First-principles data

Compound	Symmetry	Theory	Elastic Debye temperature [K]
RhAsS	Pmn21	r2SCAN	460.6
Ca4SeTe3	Cmmm, no. 65	LDA	276.7